rev-vdW-DF2//r2SCAN+rVV10 run on Cl adsorbed on clean InP(110), coverage 2.7 nm⁻², removal of one surface atom as PCl3(g), surface unit cell of 1.47 nm² (remark: not checked against measurements; a rebuilt layer, which a real surface needn't reach; an upper bound) finished: E_rem, lowest value among the sites found, any ligands sourced from the surface = 3.93 eV
CCSD(T)//ωB97X-D3(BJ) run on electron-induced dipolar dissociation of gaseous MoClBr₃ into Cl⁻ and MoBr₃⁺ (remark: not checked against measurements; some of this molecule's thresholds have a large triples correction) finished: Eth (thermochemical, 0 K) = 8.52 eV
r2SCAN+rVV10//rev-vdW-DF2 run on MoO₂(HBr)(NH) adsorbed on the Mo/N-terminated (001) surface of β-Mo₂N (remark: the same calculation in rev-vdW-DF2 missed its lab check; some starts fell apart, so it may be short-lived) finished: energy of formation from Mo(s), HBr(g), NH₃(g), H₂O(g) and H₂(g) = -2.98 eV
scalar-relativistic LDA run on single gas-phase pair of neutral P and Tl atoms, lowest state found, referenced to the free atoms (remark: not checked against measurements; lacks spin-orbit coupling, which matters here) finished: pair potential V(r) at r = 1 Å = 136.7 eV, pair potential V(r) at r = 1.1 Å = 86.58 eV, pair potential V(r) at r = 1.2 Å = 55.43 eV, pair potential V(r) at r = 1.3 Å = 35.46 eV, pair potential V(r) at r = 1.4 Å = 22.33 eV, pair potential V(r) at r = 1.5 Å = 13.60 eV
ωB97X-D3(BJ) run on gaseous PtBr, name: platinum monobromide finished: q_Hirshfeld(Pt) = 0.25 e, q_Hirshfeld(Br) = -0.25 e, spin population (Hirshfeld) of the platinum atom = 0.94, spin population (Hirshfeld) of the bromine atom = 0.06
RPBE//rev-vdW-DF2 run on reaction Ir(Me-amd)(CO)* → Ir(Me-amd)* + CO* on Ir(111), Me-amd: N,N'-dimethylacetamidinate (remark: the top lies below the separated reactants or products) finished: transition-state energy relative to the adsorbed reactant = -0.01 eV
r²SCAN run on non-crystalline InGaZnO₄, Zn atom (bonded to 3 O and 1 H; to 4 O without the defect; 1.67 Å from the defect) at an O vacancy holding one H (charge +1; as H on metal; the missing O was bonded to 2 Ga and 1 Zn; nearest metals Zn at 2.2 Å, Ga at 2.2 Å, Ga at 2.4 Å, Zn at 2.8 Å and Ga at 3.2 Å) (remark: such values missed their lab check; a learned potential made the glass) finished: C_Q(⁶⁷Zn) = 18.7 MHz, electric field gradient asymmetry parameter = 0.71
HSE06 run on a-In-Zn-O (In:Zn = 1:1) containing an O_i defect, site with a peroxo group for q = 0, binding Zn (2.02 Å) and In (2.24 Å) through one O, and two In (2.19, 2.32 Å) through the other (remark: a learned potential made the glass; not checked against measurements, and a related check on crystals missed; a single hole may be bound too weakly; one site in one model; includes a lasting rearrangement of the glass) finished: transition level ε(0/-) measured down from the CBM = -0.25 eV, transition level ε(-/2-) measured down from the CBM = 1.01 eV, transition level ε(0/-) measured from the VBM = 2.14 eV, transition level ε(-/2-) measured from the VBM = 0.88 eV